When Ca_{La}–N_{O} in rhombohedral LaAlO₃ (space group R-3c) (charge-state-specific ground-state geometry) is calculated with DD-r2SCAN (remark: rough, as the host's stress is far from linear; the supercell may bias an open shell's anisotropy; depends on the cell's size; not checked against measurements), the P_min (q = +3, E_F at VBM), lowest principal value of the elastic dipole tensor P_ij (P > 0 for expansion) is 3.8 eV, the second-largest principal value of the elastic dipole tensor P_ij at q = +3 with the Fermi level at the valence band edge (positive sign for expansion) is 10.1 eV and the most positive principal value of the elastic dipole tensor for charge state +3, Fermi level pinned at the VBM (positive for an expansive defect) is 23.8 eV. When Sc_{Mg} in MgO (charge 0, spin 1/2, about D4h symmetry, nucleus: Sc with 6 O at 2.14 to 2.21 Å, part of the defect and with the most spin) is calculated with PBEsol on HSE06 geometries (remark: not checked against measurements; not a gapped ground state in this method), the e²qQ/h of ⁴⁵Sc is -0.08 MHz. When the reaction O-SiH2(NEt2)* + N2H4 → O-SiH2(NHNH2)* + HNEt2 (co-reactant's ligand exchange; following O-H* + SiH2(NEt2)2 → O-SiH2(NEt2)* + HNEt2; the grafted Si is bonded to one O of the surface) on α-cristobalite SiO2(101) with 4.9 single silanols per nm² (1.63 nm² cell) is calculated with RPBE//r2SCAN+rVV10 (remark: not checked against measurements), the energy change on reactant adsorption (adsorbed minus separated) is -0.36 eV, the reaction energy from separated reactants to separated products is -0.17 eV and the overall reaction energy at the most favourable site found (isolated reactants → isolated products) is -0.54 eV. We ran r2SCAN+rVV10 on the etch reaction SnF4(s) + 4 H2O(g) → Sn(OH)4(g) + 4 HF(g) of SnF₄ (bulk) (space group I4/mmm) and found that its overall reaction energy per removed atom is 3.27 eV. When an O atom (bonded to 2 In, 1 Ga and 1 Zn at 1.96 to 2.23 Å) in amorphous In-Ga-Zn-O (In:Ga:Zn = 1:4:1) (defect-free, melt-quenched sample 8) is calculated with HSE06 on r2SCAN geometries (remark: such values missed their lab check; a learned potential made the glass), the nuclear quadrupole coupling constant C_Q of ¹⁷O is 2.24 MHz. We ran PBEsol ΔSCF on r2SCAN+rVV10 geometries on a C atom (in C12H31MoN4; bonded to 3 H and C; one of 6 alike) of reacted Mo(NtBu)2(NMe2)2 (turned into C12H31MoN4 (with H from the slab, on O)) on Si(100)-(2×1) with one OH and one H coadsorbed on each dimer in a non-alternating arrangement along the row (surface coverage 0.42 nm⁻²) (remark: not checked against measurements; the surface is metastable, as it has a lower form; other products may be lower) and found that its core-level C 1s binding-energy shift (relative to C bonded to 3 H and C in gaseous Mo(NtBu)2(NMe2)2) is -0.28 eV. We ran HSE06 on r2SCAN geometries on the 4H polytype of SiC (P6₃mc) with titanium substituted for 2.78% of its silicon atoms (1.3×10²¹ dopants per cm³) (periodically repeated neutral dopants, k site coordinated by 4 C, r2SCAN lattice constants of the pristine host, site symmetry 3m, no SOC) (remark: not checked against measurements; another form is close in energy, and other methods may prefer it) and found that its no. of free carriers per dopant (host conduction or valence band) is 0.00. We ran HSE06 on r2SCAN geometries on a Ga atom (bonded to 4 O; 2.66 Å from the defect) at interstitial H (charge -1; as H on metal; nearest metals Ga at 1.6 Å, In at 2.0 Å, Ga at 2.7 Å, In at 2.7 Å and Ga at 3.3 Å) in indium gallium oxide (amorphous, 1 In per 1 Ga) (remark: such values missed their lab check; a learned potential made the glass; usually not the lowest form at this charge) and found that its C_Q (e²qQ/h) of ⁷¹Ga is 26.1 MHz. When gaseous InMe2(AsH3) (name: (arsine)dimethylindium) is calculated with binary-encounter-Bethe (BEB) theory on G0W0 levels//ωB97X-D3(BJ) (remark: not checked against measurements), the Maxwellian-averaged ionization rate coefficient at an electron temperature of 2 eV is 1.4e-15 m³/s, the Maxwellian-averaged ionization rate coefficient at an electron temperature of 3 eV is 7.3e-15 m³/s, the Maxwellian-averaged ionization rate coefficient at an electron temperature of 5 eV is 3.4e-14 m³/s and the Maxwellian-averaged ionization rate coefficient at an electron temperature of 10 eV is 1.4e-13 m³/s. When a single In adatom on bare TiC(100) is calculated with transition-state theory on RPBE with r2SCAN+rVV10's prefactor (remark: the same calculation in r2SCAN+rVV10 missed its lab check on barriers), the jump rate per path along the easiest diffusion direction at 25 °C is 2e+09 s⁻¹, the jump rate per path along the easiest diffusion direction at 100 °C is 6.4e+09 s⁻¹ and the jump rate per path along the easiest diffusion direction at 250 °C is 2.4e+10 s⁻¹. When S_{C}–Fᵢ in 4H-SiC (space group P6₃mc) (charge-state-specific ground-state geometry) is calculated with r2SCAN meta-GGA (remark: not checked against measurements), the P_min (q = +1, E_F at VBM), lowest principal value of the elastic dipole tensor P_ij (P > 0 for expansion) is 23.4 eV, the second-largest principal value of the elastic dipole tensor P_ij at q = +1 with the Fermi level at the valence band edge (positive sign for expansion) is 25.7 eV and the most positive principal value of the elastic dipole tensor for charge state +1, Fermi level pinned at the VBM (positive for an expansive defect) is 26.1 eV. We ran RPBE//rev-vdW-DF2 on CHOH adsorbed on Rh(211) precovered with 9.4 CO per nm² (1.07 nm² cell) (remark: the same calculation in rev-vdW-DF2 missed its lab check on clean surfaces; an adsorbed state may be short-lived) and found that its ΔE_ads relative to the clean surface (positive = weaker adsorption) is 0.97 eV. When a Zn atom (bonded to 5 O at 1.99 to 2.22 Å) in indium zinc oxide (amorphous, 1 In per 2 Zn) (defect-free, melt-quenched sample 3) is calculated with r2SCAN meta-GGA (remark: such values missed their lab check; a learned potential made the glass; the sign means little, as η is near 1), the C_Q(⁶⁷Zn) is -16.7 MHz and the electric-field-gradient (EFG) asymmetry η is 0.94. When an ordered monolayer of the carboxylic acid C12H25NO2 (R-COOH → RCOO* + H*, R = 11-aminoundecyl, H* on a surface anion) on clean rutile TiO₂ (110) surface is calculated with optB88-vdW on rev-vdW-DF2 geometries (remark: this kind of calculation missed its lab check; sensitive to the slab's thickness; at one density or more, not every molecule is bonded to the surface; at one density or more, protons moved, so the layer isn't quite the equation's product), the surface density that minimises the energy per adsorbed molecule (2.61, 3.49 and 5.23 compared) is 3.49 molecules/nm². When an O atom (bonded to 1 In and 3 Zn at 1.91 to 2.16 Å) in amorphous In-Zn oxide (In:Zn = 1:5) (defect-free, quenched sample 6) is calculated with r2SCAN meta-GGA (remark: such values missed their lab check; a learned potential made the glass), the nuclear quadrupole coupling constant C_Q of ¹⁷O is -0.74 MHz and the electric-field-gradient (EFG) asymmetry η is 0.59. We ran r2SCAN+rVV10 on the band of the rock of CH3 bonded to Mo and Si (the 2nd highest in wavenumber of 3 such; 2 modes per cell) at the reacting site after the step SiHMe3 → SiMe3* + H* on pristine Mo(110) slab (simulation cell of 1.1 nm²) (remark: such values missed their lab check in r2SCAN+rVV10; the product may have lower forms) and found that its lowest harmonic frequency in the band is 742 1/cm and its upper end of the band's harmonic frequency range is 767 1/cm. We ran r2SCAN+rVV10 with HSE06 band edges on Co_{Al} in tetragonal GaAlSb₂ (space group P-4m2) (alloy with an ordered atomic arrangement) (remark: this method missed its lab check) and found that its most positive stable charge state is 0.00 e and its lowest stable charge state is -1 e. When a Zn atom (bonded to 4 O; to 3 O without the defect; 2.51 Å from the defect) at an O vacancy holding one H (charge -1; as H on metal; the missing O was bonded to 3 Ga; nearest metals Ga at 1.5 Å, Ga at 1.9 Å, Ga at 2.0 Å, Zn at 2.5 Å and Zn at 3.4 Å) in gallium zinc oxide (amorphous, 1 Ga per 2 Zn) is calculated with LAK on r2SCAN geometries (remark: such values missed their lab check; a learned potential made the glass; it may ionize in a larger cell; metals trap two of the electrons, and in HSE06 such forms are almost never as stable as charge +1), the C_Q(⁶⁷Zn) is 36.7 MHz. We ran ωB97M-V//r2SCAN+rVV10 on CO₂ on Ge(100)-(2×1) with each dimer atom capped by a single H (intact molecule, surface coverage 0.78 nm^-2) (remark: not checked against measurements) and found that its adsorption energy, defined as E(adsorbate/surface) − E(surface) − E(free adsorbate) is -0.22 eV. We ran HSE06 hybrid DFT on interstitial Ta in hexagonal La2O3 (space group P-3m1) (with the pure elements as reservoirs) (remark: a lower state may be missing; a hybrid suits this metal reservoir poorly; not checked against measurements) and found that its formation energy (charge 0, Fermi level at VBM) is 6.02 eV and its formation energy (charge -1, Fermi level at VBM) is 10.76 eV. When Ti_{Ga}–Hᵢ in beta-Ga₂O₃ (space group C2/m) (charge +1, spin 1/2, on the Ga site with 6 O at a mean 2.00 Å, about C1 symmetry, nucleus: Ti with 6 O at 1.95 to 2.21 Å, part of the defect and with the most spin) is calculated with PBEsol on HSE06 geometries (remark: transition-metal guests' couplings missed their lab check; the orbital term is left out, and may be large), the ⁴⁷Ti anisotropic hyperfine coupling b (A∥ = a + 2b) is 14.2 MHz. When an O atom (bonded to 2 In and 1 Ga; 3.49 Å from the defect) at interstitial H (charge -1; as a hydroxyl; nearest metals Ga at 2.4 Å, In at 2.6 Å, Ga at 2.7 Å, Ga at 2.9 Å and Ga at 2.9 Å) in indium gallium oxide (amorphous, 1 In per 5 Ga) is calculated with HSE06 on r2SCAN geometries (remark: such values missed their lab check; a learned potential made the glass; metals trap two of the electrons, and in HSE06 such forms are almost never as stable as charge +1), the nuclear quadrupole coupling constant C_Q of ¹⁷O is 3.74 MHz. When a C atom (in C2H6In; bonded to 3 H and In; one of 2 alike) of the adsorbed product of the step InMe3 → InMe2* + Me* on half-monolayer (2×1) phase of O in triply coordinated sites on W(110) (surface coverage 0.88 nm⁻²) is calculated with RPBE ΔSCF on r2SCAN+rVV10 geometries (remark: not checked against measurements; the product may have lower forms), the ΔBE(C 1s) vs. C bonded to 3 H and In in InMe3(g) (adsorbate-free surface work function added) is -1.21 eV. When one Sr atom on free-standing monolayer 1H-WS2 with two neighbouring S vacancies in the upper face (where it lands from above, in a periodic sheet of 79 atoms) is calculated with r2SCAN+rVV10, the HOMO energy referenced to vacuum at the atom-bearing face is -4.34 eV and the LUMO energy relative to the vacuum level on the atom's side is -3.76 eV.